Task: estimate the r²SCAN shifted to the HSE06 gap result for CsMgRhF6 (Imma).
Answer: refractive index in the long-wavelength limit 1.58, ε_inf 2.48, index of refraction n for 589 nm light 1.60, birefringence Δn at long wavelengths 0.066, optical birefringence at 589 nm 0.090 and Abbe number V_d 33

Q: What does r²SCAN+rVV10 shifted to the HSE06 gap give for C3H7N2NaO5 (P2_12_12_1, no. 19)?
A: The refractive index in the long-wavelength limit is 1.58, the ε_inf is 2.49, the index of refraction n for 589 nm light is 1.59, the birefringence Δn at long wavelengths is 0.078, the optical birefringence at 589 nm is 0.084 and the Abbe number V_d is 53.

Task: estimate the r²SCAN+U shifted to the HSE06 gap result for Ca(VO)2(PO4)2·4H2O (P1, no. 1).
Answer: refractive index in the long-wavelength limit 1.71, ε_inf 2.91, index of refraction n for 589 nm light 1.73, birefringence Δn at long wavelengths 0.137, optical birefringence at 589 nm 0.144 and Abbe number V_d 48

Task: estimate the r²SCAN+rVV10 shifted to the HSE06 gap result for CuN4O10 (P2_1/m, no. 11).
Answer: refractive index in the long-wavelength limit 1.85, ε_inf 3.44, index of refraction n for 589 nm light 1.94, birefringence Δn at long wavelengths 0.168, optical birefringence at 589 nm 0.241 and Abbe number V_d 12

Q: What does r²SCAN+rVV10 shifted to the HSE06 gap give for MgSrBaAs2 (Cmc2_1, no. 36)?
A: The refractive index in the long-wavelength limit is 2.79, the ε_inf is 7.79, the index of refraction n for 589 nm light is 3.33, the birefringence Δn at long wavelengths is 0.018, the optical birefringence at 589 nm is 0.080 and the lowest photon energy with direct absorption coefficient α_dir ≥ 1 μm⁻¹ is 1.82 eV.

Task: estimate the r²SCAN+U+rVV10 shifted to the HSE06 gap result for WK2Br6 (I4/m, no. 87).
Answer: refractive index in the long-wavelength limit 2.09, ε_inf 4.35, index of refraction n for 589 nm light 2.19, birefringence Δn at long wavelengths 0.184, optical birefringence at 589 nm 0.261 and lowest photon energy with direct absorption coefficient α_dir ≥ 1 μm⁻¹ 1.67 eV

Task: estimate the r²SCAN shifted to the HSE06 gap result for Be2LiPH2 (P2_1/m, no. 11).
Answer: refractive index in the long-wavelength limit 2.19, ε_inf 4.80, index of refraction n for 589 nm light 2.29, birefringence Δn at long wavelengths 0.142, optical birefringence at 589 nm 0.177 and Abbe number V_d 18

Task: estimate the r²SCAN shifted to the HSE06 gap result for OsUCsO6 (Imma, no. 74).
Answer: refractive index in the long-wavelength limit 2.59, ε_inf 6.71, index of refraction n for 589 nm light 3.99, birefringence Δn at long wavelengths 0.745, optical birefringence at 589 nm 3.148 and lowest photon energy with direct absorption coefficient α_dir ≥ 1 μm⁻¹ 1.93 eV

Q: What does r²SCAN+U+rVV10 shifted to the HSE06 gap give for UFeBr6 (C2/m, no. 12)?
A: The refractive index in the long-wavelength limit is 1.96, the ε_inf is 3.85, the index of refraction n for 589 nm light is 2.02, the birefringence Δn at long wavelengths is 0.088, the optical birefringence at 589 nm is 0.111 and the Abbe number V_d is 22.

Task: estimate the r²SCAN+rVV10 shifted to the HSE06 gap result for UK2OSe3 (Immm, no. 71).
Answer: refractive index in the long-wavelength limit 2.62, ε_inf 6.89, index of refraction n for 589 nm light 2.96, birefringence Δn at long wavelengths 0.667, optical birefringence at 589 nm 1.507 and lowest photon energy with direct absorption coefficient α_dir ≥ 1 μm⁻¹ 1.25 eV

Task: estimate the r²SCAN shifted to the HSE06 gap result for yttrium formate (R3m, no. 160).
Answer: refractive index in the long-wavelength limit 1.71, ε_inf 2.92, index of refraction n for 589 nm light 1.73, birefringence Δn at long wavelengths 0.020, optical birefringence at 589 nm 0.024 and Abbe number V_d 53

Task: estimate the r²SCAN shifted to the HSE06 gap result for Zn4OS3 (P-43m).
Answer: refractive index in the long-wavelength limit 2.26, ε_inf 5.10, index of refraction n for 589 nm light 2.40, lowest photon energy with direct absorption coefficient α_dir ≥ 1 μm⁻¹ 2.31 eV, theoretical optical absorption onset relative to E_g 0.02 eV and lowest photon energy with direct absorption coefficient α_dir ≥ 10 μm⁻¹ 4.38 eV

Task: estimate the r²SCAN shifted to the HSE06 gap result for kesterite silver zinc tin sulfide.
Answer: refractive index in the long-wavelength limit 2.51, ε_inf 6.29, index of refraction n for 589 nm light 2.79, birefringence Δn at long wavelengths 0.030, optical birefringence at 589 nm 0.124 and lowest photon energy with direct absorption coefficient α_dir ≥ 1 μm⁻¹ 1.74 eV

Q: What does r²SCAN shifted to the HSE06 gap give for Ba2OF2 (Ibam, no. 72)?
A: The refractive index in the long-wavelength limit is 1.66, the ε_inf is 2.77, the index of refraction n for 589 nm light is 1.69, the birefringence Δn at long wavelengths is 0.027, the optical birefringence at 589 nm is 0.030 and the Abbe number V_d is 41.

Q: What does r²SCAN shifted to the HSE06 gap give for CuSc2P4O14 (P2_1/c, no. 14)?
A: The refractive index in the long-wavelength limit is 1.60, the ε_inf is 2.56, the index of refraction n for 589 nm light is 1.62, the birefringence Δn at long wavelengths is 0.023, the optical birefringence at 589 nm is 0.026 and the Abbe number V_d is 51.

Task: estimate the r²SCAN+rVV10 shifted to the HSE06 gap result for PuLaKCl6 (P-31c, no. 163).
Answer: refractive index in the long-wavelength limit 1.89, ε_inf 3.58, index of refraction n for 589 nm light 2.21, birefringence Δn at long wavelengths 0.257, optical birefringence at 589 nm 0.727 and lowest photon energy with direct absorption coefficient α_dir ≥ 1 μm⁻¹ 1.61 eV

Task: estimate the r²SCAN+rVV10 shifted to the HSE06 gap result for TlLiPo (P4/nmm, no. 129).
Answer: refractive index in the long-wavelength limit 3.43, ε_inf 11.7, index of refraction n for 589 nm light 4.99, birefringence Δn at long wavelengths 0.086, optical birefringence at 589 nm 0.372 and lowest photon energy with direct absorption coefficient α_dir ≥ 1 μm⁻¹ 1.67 eV

Task: estimate the r²SCAN+rVV10 shifted to the HSE06 gap result for TaSbF10 (P-1, no. 2).
Answer: refractive index in the long-wavelength limit 1.49, ε_inf 2.23, index of refraction n for 589 nm light 1.50, birefringence Δn at long wavelengths 0.038, optical birefringence at 589 nm 0.040 and Abbe number V_d 71

Q: What does r²SCAN+rVV10 shifted to the HSE06 gap give for C4H7N5O2 (P2_1/c, no. 14)?
A: The refractive index in the long-wavelength limit is 1.70, the ε_inf is 2.90, the index of refraction n for 589 nm light is 1.74, the birefringence Δn at long wavelengths is 0.389, the optical birefringence at 589 nm is 0.433 and the Abbe number V_d is 29.

Q: What does r²SCAN shifted to the HSE06 gap give for AlNa3B4O9 (P2_1/m, no. 11)?
A: The refractive index in the long-wavelength limit is 1.54, the ε_inf is 2.37, the index of refraction n for 589 nm light is 1.55, the birefringence Δn at long wavelengths is 0.041, the optical birefringence at 589 nm is 0.042 and the Abbe number V_d is 80.

Task: estimate the r²SCAN shifted to the HSE06 gap result for AlGa2BiO6 (C2/c, no. 15).
Answer: refractive index in the long-wavelength limit 1.93, ε_inf 3.71, index of refraction n for 589 nm light 1.97, birefringence Δn at long wavelengths 0.079, optical birefringence at 589 nm 0.084 and Abbe number V_d 28

Q: What does r²SCAN shifted to the HSE06 gap give for Na3LiH4 (Cmmm)?
A: The refractive index in the long-wavelength limit is 1.69, the ε_inf is 2.87, the index of refraction n for 589 nm light is 1.74, the birefringence Δn at long wavelengths is 0.004, the optical birefringence at 589 nm is 0.005 and the Abbe number V_d is 19.

Task: estimate the r²SCAN shifted to the HSE06 gap result for RuAg3Cl2F6 (C2/m, no. 12).
Answer: refractive index in the long-wavelength limit 2.41, ε_inf 5.82, index of refraction n for 589 nm light 1.67, birefringence Δn at long wavelengths 0.622, optical birefringence at 589 nm 0.729 and lowest photon energy with direct absorption coefficient α_dir ≥ 1 μm⁻¹ 1.13 eV

Q: What does r²SCAN+rVV10 shifted to the HSE06 gap give for RbGeClF2 (P21/m)?
A: The refractive index in the long-wavelength limit is 1.71, the ε_inf is 2.91, the index of refraction n for 589 nm light is 1.75, the birefringence Δn at long wavelengths is 0.275, the optical birefringence at 589 nm is 0.327 and the Abbe number V_d is 22.

Task: estimate the r²SCAN+rVV10 shifted to the HSE06 gap result for C12H16CuN2O8 (P-1, no. 2).
Answer: refractive index in the long-wavelength limit 1.67, ε_inf 2.78, index of refraction n for 589 nm light 1.69, birefringence Δn at long wavelengths 0.288, optical birefringence at 589 nm 0.307 and Abbe number V_d 45

Q: What does r²SCAN+U shifted to the HSE06 gap give for CoZnP2O7 (P-1, no. 2)?
A: The refractive index in the long-wavelength limit is 1.72, the ε_inf is 2.95, the index of refraction n for 589 nm light is 1.73, the birefringence Δn at long wavelengths is 0.033, the optical birefringence at 589 nm is 0.034 and the Abbe number V_d is 65.

Task: estimate the r²SCAN shifted to the HSE06 gap result for zinc blende gallium nitride (F-43m, no. 216).
Answer: refractive index in the long-wavelength limit 2.24, ε_inf 5.00, index of refraction n for 589 nm light 2.31, Abbe number V_d 19, lowest photon energy with direct absorption coefficient α_dir ≥ 1 μm⁻¹ 3.02 eV and theoretical optical absorption onset relative to E_g 0.01 eV
When GaN (F-43m) is measured, the refractive index is 2.3 (zinc blende, infrared) and the electronic permittivity is 5.35 (zinc blende, single crystal, 300 K).

Q: What does r²SCAN+U shifted to the HSE06 gap give for NbFeCaSrO6 (F-43m, no. 216)?
A: The refractive index in the long-wavelength limit is 2.15, the ε_inf is 4.61, the index of refraction n for 589 nm light is 2.22, the Abbe number V_d is 20, the lowest photon energy with direct absorption coefficient α_dir ≥ 1 μm⁻¹ is 3.64 eV and the theoretical optical absorption onset relative to E_g is 0.12 eV.

Q: What does r²SCAN+U shifted to the HSE06 gap give for Mn2V3W(PO4)6 (P1)?
A: The refractive index in the long-wavelength limit is 1.81, the ε_inf is 3.26, the index of refraction n for 589 nm light is 1.91, the birefringence Δn at long wavelengths is 0.055, the optical birefringence at 589 nm is 0.022 and the lowest photon energy with direct absorption coefficient α_dir ≥ 1 μm⁻¹ is 2.17 eV.

Q: What does r²SCAN+U+rVV10 shifted to the HSE06 gap give for AlMnCl5 (C2/c, no. 15)?
A: The refractive index in the long-wavelength limit is 1.71, the ε_inf is 2.93, the index of refraction n for 589 nm light is 1.74, the birefringence Δn at long wavelengths is 0.037, the optical birefringence at 589 nm is 0.041 and the Abbe number V_d is 41.
When AlMnCl5 (phase not stated) is measured, the refractive index is 1.785 (single crystal, at 589 nm, greatest principal value).

Q: What does r²SCAN shifted to the HSE06 gap give for InVO8Se2 (Pm, no. 6)?
A: The refractive index in the long-wavelength limit is 2.01, the ε_inf is 4.06, the index of refraction n for 589 nm light is 2.09, the birefringence Δn at long wavelengths is 0.276, the optical birefringence at 589 nm is 0.349 and the Abbe number V_d is 15.

Q: What does r²SCAN+rVV10 shifted to the HSE06 gap give for K4Br2ClF (Imma, no. 74)?
A: The refractive index in the long-wavelength limit is 1.57, the ε_inf is 2.46, the index of refraction n for 589 nm light is 1.59, the birefringence Δn at long wavelengths is 0.007, the optical birefringence at 589 nm is 0.008 and the Abbe number V_d is 45.